DFT (PBE) run on CoNiSi4 [No. 166], neutral Vac_Ni defect, 24-atom supercell, elemental reference states (remark: doubtful: it includes the strain energy of another functional's geometry) finished: E_form = 2.41 eV
PET-MAD-S 1.6 (machine-learned potential) run on InGaNAs [No. 156], neutral Vac_As defect, 36-atom supercell, elemental reference states finished: E_form = 2.26 eV
DFT (LDA) run on LiC [No. 71], neutral C_i defect, supercell of 32 atoms, under carbon-rich conditions (remark: doubtful: it includes the strain energy of another functional's geometry) finished: E_form = 2.05 eV
DFT (PBEsol) run on CuPt-ordered Al0.5Ga0.5As [No. 160], neutral As_Al defect, 28-atom supercell, elemental reference states (remark: doubtful: it includes the strain energy of another functional's geometry) finished: E_form = 2.15 eV
DFT (PBE) run on Hf3Zr3CN5 [P2/m], neutral N vacancy (site 3 of 3), 24-atom cell, from the pure elements (remark: doubtful: it includes the strain energy of another functional's geometry) finished: E_form = 3.12 eV
PBE+D3(BJ) run on Janus PtSSe [P3m1], neutral Pt vacancy, 27-atom cell, from the pure elements finished: E_form = 2.45 eV
DFT (PBEsol) run on K4Na4AsPCl2 [No. 6], neutral Vac_Cl defect (site 2 of 2), 24-atom supercell, elemental reference states finished: E_form = 3.95 eV
DFT (PBEsol) run on KNiPS4 [No. 136], neutral Vac_Ni defect (site 2 of 2), 28-atom supercell, elemental reference states (remark: doubtful) finished: E_form = 2.12 eV